AlO3Sc (space group P2_1/c) by DFT-r2SCAN => formation enthalpy -3.55 eV/atom
BiCs4Dy2PrS7Se (space group Cm) by DFT-r2SCAN => formation enthalpy -1.81 eV/atom
LiLuO2 (space group P3m1) by DFT-r2SCAN => formation enthalpy -3.12 eV/atom
HgCl2 (space group P42/mnm) by DFT-r2SCAN => formation enthalpy -0.79 eV/atom [expt.: HgCl2 (Pnma): formation enthalpy -224 kJ/mol (298 K)]
GaTaZn2 (space group P4/mmm) by DFT-r2SCAN => formation enthalpy -0.19 eV/atom
BaNiP2 (space group Pmma) by DFT-r2SCAN => formation enthalpy -0.87 eV/atom
Ba6O16Pb10S10Zr5 (space group I4/mmm) by DFT-r2SCAN => formation enthalpy -2.31 eV/atom
Sn(PF6)2 (space group Pa-3) by HSE06+D3 => formation enthalpy -2.65 eV/atom
As2O5 (space group Pnma) by DFT-HSE06 => formation enthalpy -1.06 eV/atom [expt.: As2O5 (P212121): formation enthalpy -221.1 kcal/mol (298 K)]
Ca2GeO4 (space group Cmce) by DFT-r2SCAN => formation enthalpy -2.71 eV/atom
AsGe2Si (space group R-3m) by r2SCAN+rVV10 => formation enthalpy 0.00 eV/atom
Cs2MgPbTe4 (space group Fddd) by r2SCAN+rVV10 => formation enthalpy -0.80 eV/atom
La2Cu2O5 (space group Pbam) by r2SCAN+U => formation enthalpy -2.44 eV/atom
CdHgI4 (space group P-1) by DFT-r2SCAN => formation enthalpy -0.53 eV/atom
CuScTe2Zr5 (space group Amm2) by r2SCAN+rVV10 => formation enthalpy -0.62 eV/atom
Mg2GaAsN4 (space group I-4) by DFT-r2SCAN => formation enthalpy -0.64 eV/atom